First-principles data

1. amorphous mixed oxide of indium, gallium and zinc in the atomic proportions 2:3:1, In atom (neighbours O at 2.08, 2.14, 2.16, 2.21, 2.41 and 2.43 Å; nearest metal Ga at 3.08 Å; 5.07 Å from the defect) at an O vacancy with one H 3.4 Å away (charge 0; as H on metal; the missing O was bonded to 2 In and 2 Ga; the metals nearest to the vacant site are In at 2.2 Å, In at 2.3 Å, Zn at 2.4 Å, In at 2.7 Å and Ga at 3.2 Å): HSE06 on r2SCAN geometries (remark: a learned potential made the glass; this form is never the stable one in HSE06) atomic s spin population ρ$_s$ in the PAW sphere 0.003 electrons, on-site p spin magnetisation within the PAW radius 0.001 electrons, local d spin magnetization in the PAW sphere 0.000 electrons
2. amorphous form of InGaZnO$_4$, Ga atom (neighbours O at 1.81, 1.86 and 1.88 Å; nearest metal Zn at 2.68 Å; 1.88 Å from the defect) with the most spin in its sphere at an O vacancy holding one H (charge 0; as H on metal; the missing O was bonded to 1 In, 1 Ga and 1 Zn; nearest metals Ga at 1.9 Å, Zn at 1.9 Å, In at 2.5 Å, Ga at 2.6 Å and In at 2.9 Å): DFT-r2SCAN (remark: a learned potential made the glass; it may ionize in a larger cell; this form is never the stable one in HSE06) atomic s spin population ρ$_s$ in the PAW sphere 0.103 electrons, on-site p spin magnetisation within the PAW radius 0.119 electrons, local d spin magnetization in the PAW sphere 0.008 electrons
3. amorphous Ga-Zn oxide (Ga:Zn = 2:1), O atom (neighbours Ga at 1.87 Å (which has 4 O), Zn at 2.02 Å (3 O), Zn at 2.10 Å (4 O), Ga at 2.31 Å (4 O); 2.75 Å from the defect) at an O vacancy holding one H (charge 0; as H on metal; the missing O was bonded to 2 Ga and 1 Zn; nearest metals Zn at 1.7 Å, Ga at 1.8 Å, Ga at 2.2 Å, Zn at 3.8 Å and Zn at 3.8 Å): HSE06 on r2SCAN geometries (remark: a learned potential made the glass; the structure isn't a minimum in HSE06; it may ionize in a larger cell; this form is never the stable one in HSE06) atomic s spin population ρ$_s$ in the PAW sphere 0.013 electrons, on-site p spin magnetisation within the PAW radius 0.041 electrons